Q: What does r2SCAN give for FeB$_2$O$_4$ (C2/c)?
A: The net spin moment is 0.00 μB/atom.

Task: estimate the r2SCAN+rVV10 result for Ag$_{16}$Zn$_8$Sn$_7$VTe$_8$S$_{24}$ (Cm).
Answer: volumetric mass density 5.28 g cm⁻³, E$_{hull}$ (compound itself excluded from the hull) 98 meV atom⁻¹, cohesive energy E$_c$ 3.33 eV per atom and electronic DOS g(E$_F$) 0.00 per eV per atom

Task: estimate the r2SCAN result for GeTa$_2$O$_6$ (Pnma).
Answer: atomic volume 13.6 Å^3/atom

Q: What does r2SCAN+rVV10 give for Sr$_4$NiZn$_3$ (Pmm2)?
A: The calculated E$_g$ is 0.00 eV.

Task: estimate the r2SCAN result for LaAl$_2$Ge$_2$(10$\bar{1}$3) (P$\bar{3}$m1).
Answer: workfunction 4.04 eV

Task: estimate the r2SCAN+rVV10 result for α-SnWO$_4$.
Answer: electron density-of-states effective mass 3.45 mₑ, hole density-of-states effective mass 4.03 mₑ, closest approach in energy of the next band to the lowest conduction band in the vicinity of the CBM 0.00 eV, m*$_e$ along the lightest axis 0.81 mₑ, m*$_e$ along the heaviest axis 17.62 mₑ and energy of the lowest opposite-spin conduction state above the conduction band minimum 0.00 eV

Q: What does PBEsol give for La$_5$AsS$_4$ (I4/mmm)?
A: The shear elastic modulus is 44 GPa and the Young modulus is 112 GPa.

Task: estimate the r2SCAN+rVV10 result for rhombohedral NaSc₃Se₄ (#166).
Answer: atomic volume 21.3 Å^3/atom